Crystal & Space group & System & Functional & Remark & Result \\
\hline
Co₇Mo & P-6m2 & - & DFT-LDA & - & bulk modulus 284 GPa \\
BaAgZn6 & P4/mmm & - & DFT (PBEsol) & - & density of states N(E) averaged over approximately EF ± 0.2 eV 0.501 states/eV per atom \\
K₂SI₃Br₃ & Fmm2 & +2.4% biaxial strain in the (001) plane & HSE06 hybrid DFT & - & calculated minimum direct band gap 1.856 eV \\
TaBi₂NaO₆ & R3 & R3 order with 50% unlike pairs & DFT (PBEsol) & - & ΔE relative to the R3 ordered structure (100% unlike pairs) 23.15 meV atom⁻¹ \\
ordered Ta₀.₅Nb₀.₅O₂ & Pmn2₁ & at 10 GPa & r2SCAN meta-GGA & - & density of states N(E) averaged over approximately EF ± 0.4 eV 0.388 states/eV per atom \\
MnNb₈ & I4/mmm & - & PET-OMat-S (machine-learned potential) & without LO-TO splitting & highest Γ-point phonon frequency 213 cm⁻¹ \\
Ag₃Cu₂Pd₂ & Cm & +2% biaxial strain in the (010) plane & r2SCAN meta-GGA & - & volume per atom 15.1 Å3/atom \\
AgYBaTe₃ & Cmcm & - & r2SCAN meta-GGA & - & bulk modulus 38 GPa \\